Calculated properties

## Ga2SrO4 (Pnma)
r²SCAN results
calculated band gap: 3.6 eV
experimental value: Ga2SrO4 (phase not stated): optical gap 4.7 eV (optical absorption)

## NaCa3IrO6 (R-3c)
r²SCAN results
shear modulus: 57 GPa
Young's modulus: 146 GPa